DFT results

gaseous AlEt2, name: diethylaluminium | binary-encounter-Bethe (BEB) theory on Hartree-Fock orbitals with an ωB97M-V threshold (remark: not checked against measurements) | total ionization cross section at an incident electron energy of 50 eV 14.6 Å² | total ionization cross section at an incident electron energy of 70 eV 15.0 Å² | total ionization cross section at an incident electron energy of 100 eV 14.3 Å² | total ionization cross section at an incident electron energy of 200 eV 10.9 Å² | total ionization cross section at an incident electron energy of 500 eV 6.23 Å² | total ionization cross section at an incident electron energy of 1000 eV 3.74 Å²
gaseous Hf(NMe2)2(OH), name: bis(dimethylamido)(hydroxo)hafnium | binary-encounter-Bethe (BEB) theory on Hartree-Fock orbitals with an ωB97M-V threshold (remark: not checked against measurements; Hartree-Fock's electronic state may differ from DFT's) | total ionization cross section at an incident electron energy of 50 eV 20.7 Å² | total ionization cross section at an incident electron energy of 70 eV 22.0 Å² | total ionization cross section at an incident electron energy of 100 eV 21.5 Å² | total ionization cross section at an incident electron energy of 200 eV 17.2 Å² | total ionization cross section at an incident electron energy of 500 eV 10.2 Å² | total ionization cross section at an incident electron energy of 1000 eV 6.18 Å²
gaseous Ru(C4H6)(CO), name: (butadiene)(carbonyl)ruthenium | binary-encounter-Bethe (BEB) theory on Hartree-Fock orbitals with an ωB97M-V threshold (remark: not checked against measurements; Hartree-Fock's electronic state may differ from DFT's) | total ionization cross section at an incident electron energy of 50 eV 17.1 Å² | total ionization cross section at an incident electron energy of 70 eV 18.1 Å² | total ionization cross section at an incident electron energy of 100 eV 17.8 Å² | total ionization cross section at an incident electron energy of 200 eV 14.4 Å² | total ionization cross section at an incident electron energy of 500 eV 8.61 Å² | total ionization cross section at an incident electron energy of 1000 eV 5.26 Å²
gaseous Rh(dmae)2, name: bis(2-dimethylaminoethoxo)rhodium | binary-encounter-Bethe (BEB) theory on Hartree-Fock orbitals with an ωB97M-V threshold (remark: not checked against measurements; Hartree-Fock's electronic state may differ from DFT's) | total ionization cross section at an incident electron energy of 50 eV 30.4 Å² | total ionization cross section at an incident electron energy of 70 eV 33.0 Å² | total ionization cross section at an incident electron energy of 100 eV 32.9 Å² | total ionization cross section at an incident electron energy of 200 eV 27.0 Å² | total ionization cross section at an incident electron energy of 500 eV 16.2 Å² | total ionization cross section at an incident electron energy of 1000 eV 9.94 Å²
gaseous Zr(OtBu), name: (tert-butoxo)zirconium | binary-encounter-Bethe (BEB) theory on Hartree-Fock orbitals with an ωB97M-V threshold (remark: not checked against measurements; Hartree-Fock's electronic state may differ from DFT's) | total ionization cross section at an incident electron energy of 50 eV 16.9 Å² | total ionization cross section at an incident electron energy of 70 eV 17.5 Å² | total ionization cross section at an incident electron energy of 100 eV 16.8 Å² | total ionization cross section at an incident electron energy of 200 eV 13.1 Å² | total ionization cross section at an incident electron energy of 500 eV 7.68 Å² | total ionization cross section at an incident electron energy of 1000 eV 4.65 Å²
gaseous Cu(nacnac)(PH3), name: (N,N'-dimethyl-2,4-pentanediiminato)(phosphine)copper | binary-encounter-Bethe (BEB) theory on Hartree-Fock orbitals with an ωB97M-V threshold (remark: not checked against measurements; Hartree-Fock's electronic state may differ from DFT's) | total ionization cross section at an incident electron energy of 50 eV 25.5 Å² | total ionization cross section at an incident electron energy of 70 eV 27.6 Å² | total ionization cross section at an incident electron energy of 100 eV 27.5 Å² | total ionization cross section at an incident electron energy of 200 eV 22.9 Å² | total ionization cross section at an incident electron energy of 500 eV 14.1 Å² | total ionization cross section at an incident electron energy of 1000 eV 8.76 Å²
gaseous HfCl(NH3), name: amminechlorohafnium | binary-encounter-Bethe (BEB) theory on Hartree-Fock orbitals with an ωB97M-V threshold (remark: not checked against measurements; its ionization threshold is unsure; Hartree-Fock's electronic state may differ from DFT's) | total ionization cross section at an incident electron energy of 50 eV 12.8 Å² | total ionization cross section at an incident electron energy of 70 eV 12.7 Å² | total ionization cross section at an incident electron energy of 100 eV 11.8 Å² | total ionization cross section at an incident electron energy of 200 eV 8.91 Å² | total ionization cross section at an incident electron energy of 500 eV 5.05 Å² | total ionization cross section at an incident electron energy of 1000 eV 3.02 Å²
gaseous ZrMe(OMe), name: methoxo(methyl)zirconium | binary-encounter-Bethe (BEB) theory on Hartree-Fock orbitals with an ωB97M-V threshold (remark: not checked against measurements; Hartree-Fock's electronic state may differ from DFT's; a ground state's spin is unsure) | total ionization cross section at an incident electron energy of 50 eV 12.5 Å² | total ionization cross section at an incident electron energy of 70 eV 12.9 Å² | total ionization cross section at an incident electron energy of 100 eV 12.5 Å² | total ionization cross section at an incident electron energy of 200 eV 9.80 Å² | total ionization cross section at an incident electron energy of 500 eV 5.74 Å² | total ionization cross section at an incident electron energy of 1000 eV 3.48 Å²
gaseous MoCpH(CO)2, name: dicarbonyl(cyclopentadienyl)hydridomolybdenum | binary-encounter-Bethe (BEB) theory on Hartree-Fock orbitals with an ωB97M-V threshold (remark: not checked against measurements; Hartree-Fock's electronic state may differ from DFT's; a ground state's spin is unsure) | total ionization cross section at an incident electron energy of 50 eV 20.0 Å² | total ionization cross section at an incident electron energy of 70 eV 21.4 Å² | total ionization cross section at an incident electron energy of 100 eV 21.1 Å² | total ionization cross section at an incident electron energy of 200 eV 17.1 Å² | total ionization cross section at an incident electron energy of 500 eV 10.3 Å² | total ionization cross section at an incident electron energy of 1000 eV 6.27 Å²
gaseous Rh(acac)2, name: bis(acetylacetonato)rhodium | binary-encounter-Bethe (BEB) theory on Hartree-Fock orbitals with an ωB97M-V threshold (remark: not checked against measurements; Hartree-Fock's electronic state may differ from DFT's) | total ionization cross section at an incident electron energy of 50 eV 29.4 Å² | total ionization cross section at an incident electron energy of 70 eV 32.1 Å² | total ionization cross section at an incident electron energy of 100 eV 32.1 Å² | total ionization cross section at an incident electron energy of 200 eV 26.6 Å² | total ionization cross section at an incident electron energy of 500 eV 16.2 Å² | total ionization cross section at an incident electron energy of 1000 eV 9.94 Å²
gaseous Fe(OH)(Me-amd), name: (N,N'-dimethylacetamidinato)(hydroxo)iron | binary-encounter-Bethe (BEB) theory on Hartree-Fock orbitals with an ωB97M-V threshold (remark: not checked against measurements; Hartree-Fock's electronic state may differ from DFT's) | total ionization cross section at an incident electron energy of 50 eV 16.7 Å² | total ionization cross section at an incident electron energy of 70 eV 18.3 Å² | total ionization cross section at an incident electron energy of 100 eV 18.3 Å² | total ionization cross section at an incident electron energy of 200 eV 15.3 Å² | total ionization cross section at an incident electron energy of 500 eV 9.46 Å² | total ionization cross section at an incident electron energy of 1000 eV 5.86 Å²
gaseous HfCp(NMe2)3, name: (cyclopentadienyl)tris(dimethylamido)hafnium | binary-encounter-Bethe (BEB) theory on Hartree-Fock orbitals with an ωB97M-V threshold (remark: not checked against measurements; Hartree-Fock's electronic state may differ from DFT's) | total ionization cross section at an incident electron energy of 50 eV 35.9 Å² | total ionization cross section at an incident electron energy of 70 eV 38.2 Å² | total ionization cross section at an incident electron energy of 100 eV 37.3 Å² | total ionization cross section at an incident electron energy of 200 eV 29.7 Å² | total ionization cross section at an incident electron energy of 500 eV 17.4 Å² | total ionization cross section at an incident electron energy of 1000 eV 10.6 Å²
gaseous SiMe(NMe2)3, name: tris(dimethylamino)(methyl)silane | binary-encounter-Bethe (BEB) theory on Hartree-Fock orbitals with an ωB97M-V threshold (remark: not checked against measurements) | total ionization cross section at an incident electron energy of 50 eV 26.9 Å² | total ionization cross section at an incident electron energy of 70 eV 28.7 Å² | total ionization cross section at an incident electron energy of 100 eV 28.1 Å² | total ionization cross section at an incident electron energy of 200 eV 22.3 Å² | total ionization cross section at an incident electron energy of 500 eV 13.1 Å² | total ionization cross section at an incident electron energy of 1000 eV 7.94 Å²
gaseous OsMe, name: methylosmium | binary-encounter-Bethe (BEB) theory on Hartree-Fock orbitals with an ωB97M-V threshold (remark: not checked against measurements; Hartree-Fock's electronic state may differ from DFT's) | total ionization cross section at an incident electron energy of 50 eV 9.23 Å² | total ionization cross section at an incident electron energy of 70 eV 9.42 Å² | total ionization cross section at an incident electron energy of 100 eV 8.99 Å² | total ionization cross section at an incident electron energy of 200 eV 7.02 Å² | total ionization cross section at an incident electron energy of 500 eV 4.10 Å² | total ionization cross section at an incident electron energy of 1000 eV 2.48 Å²
gaseous GaMe(OMe), name: methoxo(methyl)gallium | binary-encounter-Bethe (BEB) theory on Hartree-Fock orbitals with an ωB97M-V threshold (remark: not checked against measurements) | total ionization cross section at an incident electron energy of 50 eV 9.65 Å² | total ionization cross section at an incident electron energy of 70 eV 10.3 Å² | total ionization cross section at an incident electron energy of 100 eV 10.2 Å² | total ionization cross section at an incident electron energy of 200 eV 8.38 Å² | total ionization cross section at an incident electron energy of 500 eV 5.16 Å² | total ionization cross section at an incident electron energy of 1000 eV 3.23 Å²